compound; space group; case; method; remark; result
Ca6 S8 Zr1; Fm-3m, cubic; -; DFT-r2SCAN; -; mass-specific isochoric heat capacity at 298 K 0.583 J/(g K)
CaNiSi2O6; C2/c; at 300 K; r²SCAN+U; -; "κ_L along a in a single 100 nm grain 4.5 W/m·K; phonon thermal conductivity in the b direction inside one 100 nm grain 4.1 W/m·K; lattice contribution to the thermal conductivity along c within one grain of size 100 nm 8.1 W/m·K"
Pt2 Rb1 S3; R-3m, rhombohedral; hole carriers; r²SCAN + SOC; The undoped crystal's own electrons and holes change the coefficient by 10 μV/K or more up to 10¹⁸ per cm³ at 900 K, and the second set's often at heavier doping and lower temperature too. Those values hang on the gap, and on giving electrons and holes the same relaxation time. r2SCAN usually makes a gap too narrow. HSE06 gives these bands a gap of 2.07 eV; "300 K Seebeck coefficient when doped to 1e+18 carriers per cubic centimeter 699 uV/K; 300 K Seebeck coefficient when doped to 1e+19 carriers per cubic centimeter 501 uV/K; 300 K Seebeck coefficient when doped to 1e+20 carriers per cubic centimeter 303 uV/K; 300 K Seebeck coefficient when doped to 1e+21 carriers per cubic centimeter 106 uV/K"
Ge3 S4 Sr1; Pm, monoclinic; -; DFT-r2SCAN; -; "clamped-ion dielectric permittivity ε(∞) 9.72; ionic contribution to the dielectric constant 13.0; refractive index 3.12; birefringence Δn 0.451; optical reflectivity at photon energies below E_g 0.264; electronic polarizability 31.8 Å³ per formula unit"
Be5 Hf1; P6/mmm, hexagonal; -; HSE06 + SOC; -; "intrinsic carrier concentration at 300 K 2.1e+21 cm^-3; intrinsic carrier concentration at 600 K 2.1e+21 cm^-3; intrinsic carrier concentration at 900 K 2.3e+21 cm^-3"
C4H5AgN4S2; P-1, triclinic; n-type carriers; r²SCAN + SOC; -; "900 K Seebeck coefficient when doped to 1e+18 carriers per cubic centimeter -738 uV/K; 900 K Seebeck coefficient when doped to 1e+19 carriers per cubic centimeter -539 uV/K; 900 K Seebeck coefficient when doped to 1e+20 carriers per cubic centimeter -340 uV/K; 900 K Seebeck coefficient when doped to 1e+21 carriers per cubic centimeter -134 uV/K"
Ge1 O1 Sr3; Imma, orthorhombic; -; DFT-HSE06; -; "clamped-ion dielectric permittivity ε(∞) 11.5; refractive index 3.39; birefringence Δn 0.097; optical reflectivity at photon energies below E_g 0.297; electronic polarizability 23.6 Å³ per formula unit"
As1 Ca2 Mg1 P1; Cmc2_1, orthorhombic; -; DFT-r2SCAN; -; "Δa/a (%) per 1% ΔV/V 0.23; percentage b-axis strain at 1% volumetric strain 0.32; percent c-axis strain at 1% volumetric strain 0.45"
CuPtWO6; Pc; at 600 K; DFT-r2SCAN; -; "κ_L along a in a single 100 nm grain 3.2 W/m·K; phonon thermal conductivity in the b direction inside one 100 nm grain 3.0 W/m·K; lattice contribution to the thermal conductivity along c within one grain of size 100 nm 3.4 W/m·K"
F6 Mn1 Sr1 Zn1; P312, trigonal; -; r²SCAN+U and HSE06; -; static dielectric constant 7.5
Ca5 Mg1 Se6; C2/m, monoclinic; -; r²SCAN+rVV10; -; "per-axis rms displacement of Ca atoms from equilibrium at 0 K 0.051 Å; per-axis rms displacement of Mg atoms from equilibrium at 0 K 0.067 Å; per-axis rms displacement of Se atoms from equilibrium at 0 K 0.043 Å"
B1 F1 K1 O4 P1; Cc, monoclinic; at 600 K; DFT-r2SCAN; -; "lattice heat conductivity 1.8 W/m·K; phonon thermal conductivity of the isotopically pure crystal 1.9 W/m·K; κ_ph with boundary scattering for 100 nm grains 1.8 W/m·K; lattice contribution to the thermal diffusivity 0.68 mm²/s; volumetric heat capacity at constant volume 2.71 MJ/(m³ K); heat-capacity-weighted mean anharmonic linewidth relative to frequency (%) 5.7"
stannite Cu2HgSnTe4; -; -; r²SCAN+rVV10; -; "mean vibrational wavenumber of the Cu sublattice 124 cm-1; mean vibrational wavenumber of the Hg sublattice 61 cm-1; mean vibrational wavenumber of the Sn sublattice 127 cm-1; mean vibrational wavenumber of the Te sublattice 114 cm-1"
hexagonal perovskite Ba5Nb4O15; -; -; DFT-r2SCAN; -; highest infrared-active longitudinal optical mode frequency 855 cm-1
half-Heusler YPtSb; -; -; DFT-r2SCAN; -; highest infrared-active longitudinal optical mode frequency 187 cm-1
Cu2 Te3 Ti1; C2/m, monoclinic; hole carriers; r²SCAN + SOC; The undoped crystal's own electrons and holes change the coefficient by 10 μV/K or more up to 10²⁰ per cm³ at 300 K, up to 10²⁰ at 600 K and up to 10²⁰ at 900 K, and the second set's often at heavier doping and lower temperature too. Those values hang on the overlap, and on giving electrons and holes the same relaxation time. r2SCAN can close a real gap. HSE06 gives these bands a gap of 0.32 eV; "900 K Seebeck coefficient when doped to 1e+18 carriers per cubic centimeter 31 uV/K; 900 K Seebeck coefficient when doped to 1e+19 carriers per cubic centimeter 34 uV/K; 900 K Seebeck coefficient when doped to 1e+20 carriers per cubic centimeter 60 uV/K; 900 K Seebeck coefficient when doped to 1e+21 carriers per cubic centimeter 88 uV/K"
In6 O12 Re1; R-3, rhombohedral; -; r²SCAN and HSE06; -; "clamped-ion dielectric permittivity ε(∞) 4.77; ionic contribution to the dielectric constant 22.4; refractive index 2.18; birefringence Δn 0.065; optical reflectivity at photon energies below E_g 0.138; electronic polarizability 31.1 Å³ per formula unit"
SrGeSe2; Pmc21; -; r²SCAN+rVV10 and r²SCAN; -; "frequency ω of the strongest infrared-active mode 106 cm-1; intensity of the strongest IR band 513 km/mol; total intensity of the IR-active modes 1095 km/mol; highest infrared-active longitudinal optical mode frequency 265 cm-1"
Be1 O3 Zn2; Imm2, orthorhombic; -; DFT-r2SCAN; -; "phonon free energy at 50 K 76 meV/atom; phonon free energy at 100 K 74 meV/atom; phonon free energy at 200 K 67 meV/atom; phonon free energy at 298 K 53 meV/atom; phonon free energy at 600 K -25 meV/atom; phonon free energy at 1000 K -181 meV/atom"
Co1 Mg1 O6 Te1; P-31c, trigonal; -; r²SCAN+U; -; "mean vibrational wavenumber of the Mg sublattice 267 cm-1; mean vibrational wavenumber of the Co sublattice 347 cm-1; mean vibrational wavenumber of the Te sublattice 243 cm-1; mean vibrational wavenumber of the O sublattice 488 cm-1"
P2 Si1 Sr1; I-42d, tetragonal; hole carriers; r²SCAN + SOC; -; "900 K Seebeck coefficient when doped to 1e+18 carriers per cubic centimeter 550 uV/K; 900 K Seebeck coefficient when doped to 1e+19 carriers per cubic centimeter 354 uV/K; 900 K Seebeck coefficient when doped to 1e+20 carriers per cubic centimeter 174 uV/K; 900 K Seebeck coefficient when doped to 1e+21 carriers per cubic centimeter 78 uV/K"
Se2 Ti3; I4/mmm, tetragonal; -; r²SCAN+rVV10; -; average volume per atom 18.6 Å^3/atom
Bi2 Er1 I1 O4; P4/mmm, tetragonal; at 600 K; DFT-r2SCAN; -; "upper cut-off frequency enclosing 50% of the integrated spectral thermal conductivity κ(ω) for 100 nm grains 72 cm-1; upper cut-off frequency enclosing 90% of the integrated spectral thermal conductivity κ(ω) for 100 nm grains 322 cm-1"
Ag1 Bi1 Ca1 F6; P4_2nm, tetragonal; n-type carriers; r²SCAN + SOC; The electrons are so heavy that they may hop rather than move in bands, which the calculation assumes; "maximum PF/τ at 300 K 10 ×10¹⁰ W/(m K² s); maximum PF/τ at 600 K 13 ×10¹⁰ W/(m K² s); maximum PF/τ at 900 K 11 ×10¹⁰ W/(m K² s)"